Calculated properties

* a-InGaZnO4 (low density, 5.53 g/cc), In atom (neighbours O at 2.07, 2.07, 2.08 and 2.10 Å; nearest metal Zn at 3.09 Å; 2.3 Å from the defect) at an O vacancy holding one H (charge 0; as H on metal; the missing O was bonded to 3 In and 1 Ga; nearest metals In at 1.9 Å, Zn at 2.1 Å, In at 2.3 Å, Ga at 3.0 Å and Ga at 3.5 Å): HSE06 on r2SCAN geometries (remark: not checked against measurements; a learned potential made the glass; this method's Ga and In couplings were 30 to 70% too small in two measured radicals; the isotropic part lacks core polarization; this form is never the stable one in HSE06) ¹¹⁵In Fermi contact hyperfine coupling 464 MHz, principal ¹¹⁵In hyperfine coupling constant of least magnitude 455 MHz, intermediate-magnitude principal value of the ¹¹⁵In hyperfine tensor 457 MHz, largest-magnitude principal value of the ¹¹⁵In hyperfine tensor 481 MHz